When the point defect Sb_Sn (site 1 of 7) in CdSn₇O₈ (#99) (substituted fraction x = 1/14) is calculated with r2SCAN+D3(BJ), the cell length a is 3.804 Å, the lattice constant c is 18.68 Å, the ⟨d_NN⟩ (dopant site, 4-fold coordination) is 2.129 Å and the per-atom volume change ΔV/V_0 is -0.923 %.
We ran GW (G0W0@r2SCAN) on Ge₄Se₅O₃ (#1) and found that its calculated band gap E_g is 3.11 eV.
We ran DFT-r2SCAN on the (100) surface of Ti3Pd7 (C2/m) (6.9 Å film) and found that its N(E) within ~0.2 eV of E_F is 0.769 states/eV per atom.
We ran OFR2 on the YAgCu(110) surface (#107) (7.5 Å thin film) and found that its N(E) within ~0.2 eV of E_F is 0.712 states/eV per atom.
When the neutral point defect Al_Pt in PtCu₂Al (#123) (supercell size: 32 atoms) is calculated with DFT-r2SCAN, the N(E) within ~0.4 eV of E_F is 0.344 states/eV per atom.
When the (100) surface of PdCu3 (I4/mmm) (3.7 Å film) is calculated with HISS+SOC (remark: doubtful: it includes the strain energy of another functional's geometry), the E_surf is 1.49 J/m^2.
We ran DFT-PBEsol on Cu2CdO4 (I41/a) and found that its elastic tensor component C13 is 110.4 GPa, its elastic tensor component C33 is 310.0 GPa, its elastic tensor component C44 is 57.81 GPa and its Poisson's ratio ν_H in the Hill approximation is 0.337.
When the point defect Pd_In in antiperovskite Sc₃InN (#221) (25% Pd substitution) is calculated with DFT-r2SCAN, the N(E) within ~0.4 eV of E_F is 0.450 states/eV per atom.